Simulation summary

Compound; Space group; Case; experiment; Theory; Result
BaP2O4H4; Ccce, No. 68; uniaxial strain ∥ [001]: +1%; -; rev-vdW-DF2; average electron effective mass 0.74 mₑ
Co11Si5; Pm-3m, No. 221; -; -; PBEsol; lowest zone-center optical phonon frequency (negative if imaginary) 81.72 cm⁻¹
Cu2USr2S5; C2/m, No. 12; uniaxial strain ∥ [001]: +2%; -; HSE06; largest on-site spin moment 1.876 Bohr magnetons
Zn2CuAu; Pmmn, No. 59; -; -; r2SCAN; N(E) within ~0.2 eV of EF 0.261 states/eV per atom
ScP; P-6m2; +1.5% uniaxial strain along [11-20]; unstrained ScP (Fm-3m): band gap = 1.1 eV (p to d gap); mTASK; calculated band-gap energy 0.00 eV
Ta5Ni; Cmmm; -; -; PBEsol+DMFT; "largest screened d-shell local moment in the paramagnetic phase 0.102 Bohr magnetons; largest instantaneous d-electron local moment 1.081 Bohr magnetons; quasiparticle mass renormalisation 1.066"
TiNbN; P4/nmm, No. 129; -; -; MACE-MPA-0 (machine-learned potential); average volume per atom 12.9 Å^3/atom
Al4Ag5; Immm, No. 71; -; -; PBEsol; N(E) within ~0.2 eV of EF 0.354 states/eV per atom